Simulation summary

We ran r2SCAN meta-GGA on a neutral S vacancy (5-fold site) in Ba6ZrS8 (space group Fm-3m) (30-atom cell, from the pure elements) and found that its defect formation energy is 4.87 eV.
We ran r2SCAN meta-GGA on a neutral indium-on-silicon antisite defect in Cu2In2SiS6 (space group Cc, No. 9) (44-atom cell, from the pure elements) and found that its defect formation energy is 2.06 eV.
When the neutral lanthanum self-interstitial in LaNi3Cu2 (space group P6/mmm, No. 191) (36-atom cell, from the pure elements) is calculated with DFT (PBEsol), the defect formation energy is 0.55 eV.
When a neutral gallium monovacancy in Ni9Ga2As (space group P4/mmm, No. 123) (48-atom cell, from the pure elements) is calculated with PET-OMat-S (machine-learned potential), the defect formation energy is 3.09 eV.
When a neutral gallium monovacancy (next to 3 N) in Ga3N2P (space group P3m1, No. 156) (24-atom cell, from the pure elements) is calculated with DFT-LDA (remark: doubtful: it includes the strain energy of another functional's geometry), the defect formation energy is 4.68 eV.
We ran MACE-MPA-0 (machine-learned potential) on a neutral tantalum-on-niobium antisite defect in TaNbRu4Co2 (space group P4/mmm, No. 123) (32-atom cell, from the pure elements) and found that its defect formation energy is -0.30 eV.
We ran HSE06 hybrid DFT on neutral helium at an interstitial site in K2IrF6 (space group P-3m1, No. 164) (27-atom cell, from the pure elements) (remark: doubtful: it includes the strain energy of another functional's geometry) and found that its defect formation energy is 0.90 eV.
We ran AM05 on a neutral Ca-on-In antisite in CaPd4In2Sn (space group R-3m) (32-atom cell, from the pure elements) (remark: doubtful: it includes the strain energy of another functional's geometry) and found that its defect formation energy is -0.26 eV.
When a neutral molybdenum monovacancy in filled beta-manganese Mo3Co2N (24-atom cell, from the pure elements) is calculated with DFT (PBEsol), the defect formation energy is 2.56 eV.
When the neutral thorium self-interstitial in ThPt4Ge12 (space group Im-3, No. 204) (34-atom cell, from the pure elements) is calculated with SCAN+rVV10 (remark: doubtful: it includes the strain energy of another functional's geometry), the defect formation energy is -0.49 eV.
We ran PET-OMat-S (machine-learned potential) on a neutral Ru interstitial in ZrRuI6 (space group P31m) (24-atom cell, from the pure elements) (remark: doubtful: it includes the strain energy of another functional's geometry) and found that its defect formation energy is 2.67 eV.
We ran HSE06 hybrid DFT on a neutral C interstitial in SrNiCu2 (space group R3m) (32-atom cell, from the pure elements) (remark: doubtful: it includes the strain energy of another functional's geometry) and found that its defect formation energy is 1.97 eV.
We ran PET-MAD-S 1.6 (machine-learned potential) on a neutral vanadium monovacancy (6-fold site) in V3C2Si (space group P63/mmc, No. 194) (48-atom cell, from the pure elements) and found that its defect formation energy is 4.39 eV.
When a neutral cobalt monovacancy (site 1 of 2) in NbW2MoCo8 (space group P-4m2, No. 115) (24-atom cell, from the pure elements) is calculated with r2SCAN+rVV10 (remark: doubtful: it includes the strain energy of another functional's geometry), the defect formation energy is 2.00 eV.
We ran rVV10 on a neutral tellurium monovacancy (site 6 of 8) in WMo2VTe8 (space group P3m1, No. 156) (36-atom cell, from the pure elements) and found that its defect formation energy is 0.77 eV.
We ran SevenNet-0 (machine-learned potential) on neutral hydrogen at an interstitial site in MgCd2ZnSe4 (space group Pm, No. 6) (32-atom cell, from the pure elements) and found that its defect formation energy is 0.53 eV.